gaseous Ta(O)H2, name: dihydridooxotantalum / binary-encounter-Bethe (BEB) theory on G0W0 levels//ωB97X-D3(BJ) (remark: not checked against measurements) / total EI cross section (10 eV): 0.164 Å² / total EI cross section (12 eV): 0.459 Å² / total EI cross section (15 eV): 1.67 Å² / total EI cross section (20 eV): 3.57 Å² / total EI cross section (30 eV): 5.78 Å² / total EI cross section (50 eV): 7.34 Å²
gaseous IrS3, name: iridium trisulfide / binary-encounter-Bethe (BEB) theory on Hartree-Fock orbitals with an ωB97M-V threshold (remark: not checked against measurements; its ionization threshold is unsure; spin-contaminated) / total EI cross section (10 eV): 0.110 Å²
gaseous CoCl2(NCMe), name: (acetonitrile)dichlorocobalt / binary-encounter-Bethe (BEB) theory on Hartree-Fock orbitals with an ωB97M-V threshold (remark: not checked against measurements) / total EI cross section (10 eV): 0.0261 Å²